## bare Ru(0001) versus amorphous Si3N4 with 4.3 NH2 and 4.3 NH per nm², initial uptake of tricarbonyl(2,3-dimethylbutadiene)ruthenium after the inhibitor trimethoxy(propyl)silane (100 Pa; a layer with a one-molecule gap in each cell wherever it stays), precursor at 10 Pa
transition-state theory on r²SCAN+rVV10 (no better than guessing on published processes) results
remark: this method missed its lab check on sticking probabilities; first steps on ideal surfaces, not a film's selectivity; one patch of a glass that a learned potential made; the slab has a lower form; this approach missed its lab check on selectivity; uptake on Ru(0001) is rough
log10 of the uptake rate ratio of Ru(0001) to Si3N4 at 150 °C: 17.0
log10 of the uptake rate ratio of Ru(0001) to Si3N4 at 250 °C: 14.6
log10 of the uptake rate ratio of Ru(0001) to Si3N4 at 350 °C: 12.9